First-principles data

[RPBE] Al at the Σ13 symmetric tilt grain boundary of fcc Cu with boundary plane (510) and tilt axis [001], one segregated atom for every 0.98 nm² of boundary (remark: the same calculation in r2SCAN missed its lab check): min E_seg vs. substitutional solute in bulk Cu (E_seg < 0: segregation favored) = -0.08 eV